Computed values

Pt2NiAg3 in C2/m, no. 12 / TASK / average DOS within approximately ±0.2 eV of the Fermi level: 0.526 states/eV per atom
HfWSe4 in P2/m, no. 10 / r2SCAN+rVV10 / average DOS within approximately ±0.2 eV of the Fermi level: 0.505 states/eV per atom